DFT results

CaPtGe (P31m)
functional: r2SCAN+SOC
density of states within about 0.4 eV of the Fermi level: 0.402 states/eV per atom

magnesium cadmium zinc telluride (MgCdZnTe3) (Imm2, #44), (010) slab, t_film = 6.7 Å
functional: hybrid DFT (HSE06)
computed band gap: 2.57 eV

ordered Ba0.5Ca0.5AuAs (P-3m1, #164)
functional: hybrid DFT (HSE06)
computed band gap: 0.00 eV

Rb2TcCl2I4 (C2/m), (110) surface, 6.1 Å film
functional: hybrid DFT (HSE06)
remark: doubtful: the run may have ended in a false, metastable or unconverged electronic or spin state
computed band gap: 0.00 eV

intermetallic FeAl6 (Cmcm, #63), Mn_Fe, site fraction 1/4
functional: MS-B86bl
remark: doubtful: it includes the strain energy of another functional's geometry
substitution energy: 0.15 eV

intermetallic MnCoPt2Ni2 (P2/m, #10)
functional: HISS
density of states within about 0.2 eV of the Fermi level: 0.188 states/eV per atom
spin polarisation near the Fermi level: -10.41 %
largest spin moment on one atom: 4.189 μB

YAgSSe (P21, #4), (001) slab, t_film = 13.0 Å
functional: hybrid DFT (HSE06)
electron affinity: 4.10 eV

1T-NbS2 (P-3m1)
functional: LDA+SOC
density of states within about 0.4 eV of the Fermi level: 0.532 states/eV per atom

V6MoAl (Pm-3), neutral Al vacancy, 32-atom cell, from the pure elements
functional: r2SCAN+SOC
formation energy: 4.42 eV

intermetallic Sc3IrGa3 (C2/m, #12), Sn_Ga (next to 1 Ga and 3 Ir), site fraction 1/18
functional: PET-OMAD-S (machine-learned potential)
substitution energy: 0.29 eV

In2Al4As5Sb (P3m1), Ga substituting for Al (site 2 of 4), 1 in 16
functional: DFT (PBEsol)
substitution energy: 0.30 eV

intermetallic WCoNi2 (I4/mmm, #139)
functional: DFT (r2SCAN)
lattice constant a: 3.503 Å
lattice constant c: 7.483 Å